- orthorhombic ZrP₂ in Pnma: DFT (PBEsol) computed Eg 0.0 eV